r²SCAN gives the (101) surface plane of intermetallic Sc2PdCu2 (P4/mbm, no. 127) (12.3 Å thick layer) a work function of 3.21 eV. r²SCAN+rVV10 gives substitutional iridium on the platinum site (next to 3 Pt and 3 Te) in mitrofanovite Pt3Te4 (doped with 16.7% iridium) a density of states within about 0.4 eV of the Fermi level of 0.363 states/eV per atom. HSE12 predicts that the (100) surface plane of Ag2 Cd1 Ge1 S4 (I-42m, no. 121) (8.4 Å thick layer) has a calculated smallest direct gap of 1.926 eV. When bulk Ag2 Cd1 Ge1 S4 (orthorhombic, Pna2_1, Pna21) is measured, the band gap is 2.32 eV. r²SCAN gives InB2P2As (P3m1) a volume of 16.5 Å³ per atom.